Calculated properties

Task: estimate the DFT (r2SCAN) result for a (001) slab of Ca2Pd3Au4 (space group Fmmm).
Answer: work function 4.5 eV

Q: What does DFT (r2SCAN) give for a neutral missing N atom (VN) in Sr3GeN3 (space group R-3)?
A: The change in total supercell magnetisation on introducing a vacancy is 1 Bohr magnetons.

Task: estimate the RPBE result for a (100) slab of AgAsS (space group Pnma) (remark: relaxed again to a b axis 6% longer than its try's).
Answer: *OOH adsorption energy ΔE from RPBE 4.70 eV

Task: estimate the r2SCAN+U result for Sr8Cu7BeF32 (space group Immm).
Answer: K0 75 GPa

Q: What does r2SCAN+U+rVV10 give for ZrVO4 (space group P2/c)?
A: The total magnetic moment per atom is 0.0 μ_B/atom.

Q: What does derived from HSE06, and from the study of doping limits (r2SCAN+rVV10, against HSE06's band edges) give for Cu2GeSeS2 (space group Cc)?
A: The Fermi energy range ΔEF between the two doping limits is 1.33 eV.

Task: estimate the r2SCAN+rVV10 result for a neutral missing Hg atom (VHg) in HgCd4Te5 (space group I-4).
Answer: change in total supercell magnetisation on introducing a vacancy 0.00 Bohr magnetons

Q: What does r2SCAN+rVV10 give for CuInGeSe4 (space group I-4)?
A: The total magnetic moment per atom is 0.0 μ_B/atom.

Q: What does DFT (r2SCAN) give for D024 HfPt3 (space group P63/mmc)?
A: The G is 114 GPa and the E-modulus is 296 GPa.

Task: estimate the a search for hops corrected in HSE06 (with a learned potential, which alone relaxed some or all structures) result for alpha-Hf2O(PO4)2 (space group C2/m).
Answer: HSE06 diffusion barrier for interstitial copper along the most favourable path 0.752 eV

Q: What does DFT (r2SCAN) give for Zn2AlO2N (space group Cmc21)?
A: The G is 67 GPa and the E-modulus is 177 GPa.

Task: estimate the DFT (r2SCAN) result for the (001) surface of Ra5ScO6 (space group C2/m).
Answer: surface energy per unit area 0.1 J/m^2

Q: What does G0W0 from r2SCAN (with r2SCAN's spin-orbit coupling added) give for Al2SbP (space group I-42d)?
A: The calculated minimum direct band gap (G0W0+SOC) is 1.98 eV and the calculated energy difference between the lowest direct and fundamental quasiparticle gaps (G₀W₀ including spin–orbit coupling) is 0.00 eV.

Task: estimate the HSE06 (on a learned potential's structures, which DFT didn't relax again where its forces were small, with any size correction from that potential's own relaxations, and in HSE06's lattice) result for BaTi2Nb2O6 (space group P4/mmm).
Answer: HSE06 migration energy for three-dimensional vacancy-mediated O diffusion 2.96 eV

Task: estimate the DFT (r2SCAN) result for the (31-2) surface of eta2-CuAl (space group C2/m).
Answer: work function 4.4 eV

Q: What does r2SCAN+rVV10 give for RhBi3 (space group Pnma)?
A: The E_form is -0.1 eV atom⁻¹.